Simulation summary

| crystal | symmetry | case | functional | remark | result |
|---|---|---|---|---|---|
| wurtzite AlN | No. 186 | Al-site Zn adjacent to a H interstitial, charge -1, spin 1/2, about Cs symmetry, nucleus: N with 3 Al at 1.84 to 1.88 Å, 1 Zn at 2.04 Å and 1 H at 2.07 Å, 2.07 Å from the atom with the most spin, mean of 2 alike | PBEsol on HSE06 geometries | this charge is never the stable one; the sign means little, as η is near 1 | quadrupole coupling eQVzz/h of ¹⁴N 0.52 MHz |
| hexagonal BN | - | N on the B site adjacent to a H interstitial, at the measured lattice, charge -2, spin 1/2, about C1 symmetry, nucleus: N with 3 B at 1.43 to 1.47 Å, 3.06 Å from the atom with the most spin | HSE | the sign means little, as η is near 1 | quadrupole coupling eQVzz/h of ¹⁴N 0.25 MHz; field-gradient asymmetry η 0.94 |
| wurtzite GaN | No. 186 | Ga-site Mn adjacent to a native N interstitial, charge +1, spin 2, about Cs symmetry, nucleus: N with 1 N at 1.27 Å, 1 Mn at 1.83 Å and 1 Ga at 1.89 Å, part of the defect, 1.83 Å from the atom with the most spin | r2SCAN on HSE06 geometries | a state with opposed spins is lower; not HSE06's ground state | quadrupole coupling eQVzz/h of ¹⁴N -1.66 MHz; net spin on the atom (in its Voronoi cell) 0.363 electrons |
| orthorhombic Si₂N₂O | No. 36 | Si-site Co, charge -1, spin 2, about C1 symmetry, nucleus: N with 2 Si at 1.68 Å and 1 Co at 1.88 Å, 1.88 Å from the atom with the most spin | r2SCAN on HSE06 geometries | - | quadrupole coupling eQVzz/h of ¹⁴N -0.67 MHz; net spin on the atom (in its Voronoi cell) 0.229 electrons |
| beta-Si₃N₄ | - | Si-site Mg adjacent to Si on the N site, charge -2, spin 1/2, on the N site with 3 Si at a mean 1.74 Å, about Cs symmetry, nucleus: N with 2 Si at 1.65 to 1.66 Å and 1 Mg at 1.95 Å, 2.8 Å from the atom with the most spin, mean of 2 alike | r2SCAN on HSE06 geometries | - | quadrupole coupling eQVzz/h of ¹⁴N 1.46 MHz; net spin on the atom (in its Voronoi cell) 0.054 electrons |